Computed values

compound; symmetry; system; theory; remark; result
ScAlN2; C2/m; under uniaxial strain of +1% in the [100] direction; TM; -; calculated smallest valence-to-conduction band gap at the same k-point 1.696 eV
LuMoO4Br; P-1; under uniaxial strain of +0.8% in the [001] direction; PET-OMAD-S (machine-learned potential); -; lowest zone-centre optic mode frequency (negative when imaginary) 45.56 cm-1
CeNiO3; R-3c; -; PET-OMat-S (machine-learned potential); "not the ground state; without LO-TO splitting"; highest Γ-point phonon frequency 558 cm-1
HfZrPd4; F-43m; -; TM; -; volume 16.9 Å³/atom
BaBi2O4; C2/m; -1.2% biaxial strain in the (100) plane; r2SCAN+D3(BJ)-ATM; -; "ΔE vs. the undeformed cell 1.275 meV/atom; average in-plane stress (tensile positive) -0.889 GPa"
Pb3ZnSe2Te2; R3m; -; r2SCAN; -; electron band mass 0.20 m₀
SrGa4S7; C2/c; -; PBEsol; without LO-TO splitting; highest Γ-point phonon frequency 415 cm-1
PdNi2AgSn2; Cmmm; (100) in-plane biaxial strain of +2.4%, no out-of-plane cell relaxation; r2SCAN; -; "electronic density of states near the Fermi level (within about 0.2 eV) 0.516 states/eV per atom; ΔE vs. the undeformed cell 15.64 meV/atom; average in-plane stress (tensile positive) 5.493 GPa"
AgAuSrSnCl6; R3; -; r2SCAN; doubtful: the cell and its end members may not have kept one structure; ΔE_mix vs. R3 Ag2SrSnCl6 and R3 Au2SrSnCl6 1.146 meV/atom
GaAl2N3; Imm2; -2% (001) biaxial strain; r2SCAN; -; "lowest zone-centre optic mode frequency (negative when imaginary) 217.5 cm-1; lattice thermal conductivity at 300 K, averaged over x, y and z 131.1 W m-1 K-1; κ_l,avg (300 K, no isotope scattering) 138.3 W m-1 K-1"
Ta4Cr; R-3m; -; PBEsol; without LO-TO splitting; highest Γ-point phonon frequency 217 cm-1
rock-salt niobium carbide; -; sheared by +3.6% between the [110] and [001] axes; r2SCAN; -; "electronic density of states near the Fermi level (within about 0.2 eV) 0.354 states/eV per atom; average electron speed at the Fermi level 8.306 10⁵ m/s; ΔE vs. the undeformed cell 8.026 meV/atom; σ_shear 6.485 GPa"
NiSi2 (nickel disilicide); Pnnm; -; PBEsol; -; electronic density of states near the Fermi level (within about 0.2 eV) 0.289 states/eV per atom
Cu2ZnY2Se5; Cm; -; r2SCAN; -; volume 24.8 Å³/atom
La2Pt4ZnAg3; C222; -2% (100) biaxial strain; r2SCAN; -; lowest zone-centre optic mode frequency (negative when imaginary) 39.12 cm-1
K2V2Br5Cl; Amm2; using the Rb2V2Br5Cl cell parameters; PBEsol; -; highest spin magnetic moment among all atomic sites 2.519 μ_B